{"compound": "NbCl5 adsorbed on hydroxylated α-Al2O3(0001), with 15.3 bridging OH per nm²", "system": "coverage 0.73 per nm², intact", "method": "rev-vdW-DF2//r2SCAN+rVV10", "remark": "not checked against measurements; a bond of the surface opens", "adsorption energy (negative if bound) [eV]": -1.14}
{"compound": "RuO4 adsorbed on hydroxylated anatase TiO2(001), with 4.7 terminal OH per nm²", "system": "coverage 0.78 per nm², intact", "method": "HSE06-D3//r2SCAN+rVV10", "remark": "not checked against measurements; the real surface's reconstruction is left out", "adsorption energy (negative if bound) [eV]": -0.61}
{"compound": "CH2CCH2 on Cu(111)", "method": "RPBE//rev-vdW-DF2", "remark": "the same calculation in rev-vdW-DF2 missed its lab check", "adsorption energy (negative if bound) [eV]": 0.34, "formation energy (against CH4(g) and H2(g)) [eV]": 5.18}
{"compound": "dicobalt hexacarbonyl tert-butylacetylene adsorbed on TiN(111), with a full layer of O in the places of the next N, and H on one O in three", "system": "coverage 0.62 per nm², intact", "method": "r2SCAN+rVV10", "remark": "not checked against measurements; an idealized termination", "adsorption energy (negative if bound) [eV]": -1.14}
{"compound": "O2 on O-precovered Ir(111) (9.7 O/nm²)", "system": "1.03 nm² cell", "method": "optB88-vdW//rev-vdW-DF2", "remark": "the same calculation in rev-vdW-DF2 missed its lab check on clean surfaces; the layer rearranges into a higher form than its reference, and a lower one may exist; the search may have missed a lower arrangement of the layer", "adsorption energy (negative if bound) [eV]": -0.48, "change in adsorption energy from the clean surface (positive if weaker) [eV]": 1.13}
{"compound": "NiI2 on Ni(111)", "method": "r2SCAN+rVV10//rev-vdW-DF2", "remark": "the same calculation in rev-vdW-DF2 missed its lab check", "adsorption energy (negative if bound) [eV]": -4.19, "formation energy (against Ni(s), HI(g) and H2(g)) [eV]": -3.61}
{"compound": "NH3 adsorbed on silicon (100)-(2×1) terminated with one Br per dimer atom", "system": "coverage 0.85 per nm², intact", "method": "rev-vdW-DF2//r2SCAN+rVV10", "remark": "not checked against measurements", "adsorption energy (negative if bound) [eV]": -0.16}
{"compound": "BCl3 on the unhydroxylated, clean rutile SnO2(110) slab", "system": "coverage 0.78 per nm², intact", "method": "RPBE-D3//r2SCAN+rVV10", "remark": "not checked against measurements; depends on the slab's thickness; at best metastable, as a reacted form is lower in r2SCAN+rVV10", "adsorption energy (negative if bound) [eV]": -0.49}
{"compound": "N2 on O-precovered Rh(111) (9.9 O/nm²)", "system": "1.01 nm² cell", "method": "RPBE//rev-vdW-DF2", "remark": "the same calculation in rev-vdW-DF2 missed its lab check on clean surfaces; the search may have missed a lower arrangement of the layer", "adsorption energy (negative if bound) [eV]": 0.06}
{"compound": "HI adsorbed on hydroxylated monoclinic ZrO2(-111), with 4.5 bridging OH per nm²", "system": "coverage 0.75 per nm², intact", "method": "HSE06-D3//r2SCAN+rVV10", "remark": "not checked against measurements; at best metastable, as a reacted form is lower in r2SCAN+rVV10", "adsorption energy (negative if bound) [eV]": -0.61}
{"compound": "MoF6 on Mo(110) with 5.3 preadsorbed CH3 per nm²", "system": "1.12 nm² cell", "method": "rev-vdW-DF2", "remark": "this method missed its lab check on clean surfaces", "adsorption energy (negative if bound) [eV]": -2.63}
{"compound": "atomic N adsorbed on bare θ-TaN(0001), ending in Ta", "system": "coverage 1.12 per nm²", "method": "rev-vdW-DF2", "remark": "the same calculation in r2SCAN+rVV10 missed its lab check; the surface is metastable, as it has a lower form", "adsorption energy (negative if bound) [eV]": -7.91, "adsorption energy (against half a free N2 molecule) [eV]": -2.75}
{"compound": "atomic I adsorbed on W(110)", "method": "optB88-vdW//rev-vdW-DF2", "remark": "the same calculation in rev-vdW-DF2 missed its lab check", "adsorption energy (negative if bound) [eV]": -3.56, "formation energy (against HI(g) and H2(g)) [eV]": -2.48}
{"compound": "WF6 adsorbate on a clean GaAs(110) substrate", "system": "coverage 0.74 per nm², intact", "method": "RPBE-D3//r2SCAN+rVV10", "remark": "the same calculation in r2SCAN+rVV10 missed its lab check", "adsorption energy (negative if bound) [eV]": -0.22}
{"compound": "Mo(N(CH3)2)4 adsorbed on Si-terminated tetragonal MoSi2(112)", "method": "RPBE//rev-vdW-DF2", "remark": "the same calculation in rev-vdW-DF2 missed its lab check; some starts fell apart, so it may be short-lived", "adsorption energy (negative if bound) [eV]": 0.24, "formation energy (against Mo(s), CH4(g), NH3(g) and H2(g)) [eV]": 11.18}
{"compound": "SiH3(NMe2) adsorbed on fluorinated bixbyite Y2O3(111), with 3.1 bridging F per nm²", "system": "coverage 0.52 per nm², intact", "method": "r2SCAN+rVV10", "remark": "not checked against measurements", "adsorption energy (negative if bound) [eV]": -1.48}